* NbWO4 (Cmmm): DFT-PBEsol elastic Debye temperature 573.6 K